Simulation summary

Formula  Space group  Case  Functional  Remark  Result
rhombohedral SrMgPdAg (11-20) surface  No. 160  slab thickness = 9.2 Å  r2SCAN meta-GGA  -  mean distance to the nearest neighbour 2.784 Å; distance between the film's outermost nuclei 6.925 Å; shortest distance between two atoms 2.584 Å
monoclinic ordered Cs0.2K0.8H  No. 12  -  HSE06 hybrid DFT  -  calculated smallest direct gap 3.994 eV
orthorhombic Cu2HgSiSe2Te2  No. 42  -  HSE06 hybrid DFT  -  calculated band gap 0.72 eV
double perovskite Cs2NaSbCl6  No. 225  V_Cl^{0}, 40-atom supercell  r2SCAN+D3(BJ)-ATM  -  net spin moment of the cell 1 μB; largest spin moment on one atom 0.380 μB
tetragonal Ca8Y  No. 139  -  r2SCAN meta-GGA  -  density of states within about 0.2 eV of the Fermi level 1.200 states/eV per atom
MgCdZn3Te5  R3m  (11-20) surface, 6.6 Å film  HSE06 hybrid DFT  -  electron affinity 3.33 eV
monoclinic MgPb4S2Se3  No. 8  Bi_Pb (site 4 of 4), sublattice concentration 1/12  mBEEF  doubtful: it includes the strain energy of another functional's geometry  substitution energy 1.39 eV
tetragonal RbSrCl2Br (1 0 0) surface  No. 127  slab thickness = 11.4 Å  r2SCAN meta-GGA  -  ionization potential 6.90 eV
trigonal Si3CGe2  No. 156  Sn_Ge (site 1 of 2), sublattice concentration 1/8  DFT (PBEsol)  -  substitution energy 1.05 eV
AgCu2BiSe4  Fmm2  -  PET-OMat-S (machine-learned potential)  -  volume 25.6 Å³/atom
tetragonal PdPtGe  No. 119  Co_Pt, x_Co = 12.5%  N12  -  density of states within about 0.4 eV of the Fermi level 0.415 states/eV per atom
trigonal RuTlTeO6 (11-20) surface  No. 149  slab thickness = 5.3 Å  DFT (PBEsol)  -  mean distance to the nearest neighbour 1.889 Å; distance between the film's outermost nuclei 5.063 Å; shortest distance between two atoms 1.691 Å
orthorhombic RhPtGe2 (1 0 0) surface  No. 31  slab thickness = 9.1 Å  PET-OMat-S (machine-learned potential)  -  surface energy 1.28 J/m2
LaNiSb2  P4/nmm  neutral Sb-on-Ni antisite, 32-atom cell  BEEF-vdW  -  density of states within about 0.4 eV of the Fermi level 0.584 states/eV per atom
RbNa2TaSe4  I-42m  (100) surface, 3.8 Å film  HSE06 hybrid DFT  -  surface energy 0.21 J/m2
tetragonal Ba3SrCa2 (1 1 0) surface  No. 123  slab thickness = 9.9 Å  r2SCAN meta-GGA  -  density of states within about 0.2 eV of the Fermi level 1.559 states/eV per atom
sanmartinite (ZnWO4)  -  Zr_W, sublattice concentration 1/8  DFT (PBEsol)  -  net spin moment of the cell 2 μB; largest spin moment on one atom 0.228 μB
tetragonal BeAg2I4  No. 121  -  SevenNet-0 (machine-learned potential)  -  lowest optical phonon at the zone centre (negative if imaginary) 24.88 cm⁻¹
orthorhombic ZrPdSb  No. 62  Pd_Zr^{0}, supercell size: 24 atoms, reference: pure elements  OFR2  doubtful: it includes the strain energy of another functional's geometry  formation energy 1.27 eV
tetragonal CaRu2BSn2  No. 123  -  HSE06 hybrid DFT  -  density of states within about 0.4 eV of the Fermi level 0.223 states/eV per atom
Pt9AgCu2  P4/mmm  neutral Pt vacancy (site 4 of 4), 48-atom cell  r2SCAN meta-GGA  -  density of states within about 0.4 eV of the Fermi level 0.806 states/eV per atom
rhombohedral HfTa2Nb2 (11-20) surface  No. 166  slab thickness = 11.7 Å  BEEF-vdW  -  calculated band gap 0.00 eV
Sr3Cu4As4  P-3m1  neutral Cu vacancy (3-fold site), 33-atom cell  r2SCAN meta-GGA  -  mean outward shift of the defect site's first shell of neighbours 0.049 Å; largest shift of a host atom 0.107 Å
monoclinic Ca2MgHg3O6  No. 12  -  TASK  -  electron effective mass 0.64 m_e